We ran r2SCAN on phosphorus on the silicon site (PSi) (site 7 of 9) in monoclinic ordered Ge0.4375Si0.5625 in Cm, monoclinic (with 3.7% phosphorus) and found that its computed HOMO-LUMO gap is 0.000 eV. We ran OFR2 on a neutral Ni vacancy (5-fold site) in Ca2Ni3AlSi4 in P-4m2 (30-atom cell, from the pure elements) (remark: doubtful: it includes the strain energy of another functional's geometry) and found that its ΔEf is 1.88 eV. When a neutral silicon monovacancy (VSi) in cubic calcium hexafluorosilicate in Fm-3m, cubic (32-atom host supercell) is calculated with r2SCAN+D3(BJ), the cell spin magnetic moment is 4 Bohr magnetons and the largest on-site spin moment is 0.611 Bohr magnetons. When a neutral Lu-on-Sr antisite in SrLu2O4 in Cmcm (28-atom cell) is calculated with PBEsol, the computed widest DOS gap near the Fermi level EF is 2.737 eV and the computed HOMO-LUMO gap is 0.000 eV. When monoclinic In5GaP6(100) in C2, monoclinic (18.5 Å slab) is calculated with SevenNet-0 (machine-learned potential), the surface energy σ is 0.54 J m-2. When boron on the germanium site (BGe) (site 1 of 6) in tetragonal SnGe11 in P-4m2, tetragonal (1-in-44 replacement) is calculated with PBEsol, the energy of substitution is 0.96 eV. We ran MS1 on a neutral Ru vacancy in Ca2RuAgO6 in R3 (40-atom cell) and found that its computed HOMO-LUMO gap is 0.000 eV. When tetragonal ScNbGe(001) in P4/nmm, tetragonal (7.4 Å slab) is calculated with PBEsol, the workfunction is 2.60 eV. We ran PBEsol on cerium on the neodymium site (CeNd) in tetragonal NdBi2O4I in P4/mmm, tetragonal (1-in-4 replacement) and found that its length of lattice vector a is 3.956 Å, its lattice constant c is 9.457 Å, its average nearest-neighbor distance at the 8-coordinate dopant site is 2.414 Å and its relative change in volume per atom is -0.026 %. When a (100) film of SrMgAg (about 9 Å thick (on the ordered crystal's own axes)) is calculated with HSE06, the workfunction is 2.98 eV. We ran SevenNet-l3i5 (machine-learned potential) on orthorhombic Zn2AlGa3Se4S4 in P222, orthorhombic and found that its compression modulus is 46 GPa. We ran HSE06 on MgAg2Cu in I4/mmm and found that its computed band-gap energy is 0.00 eV.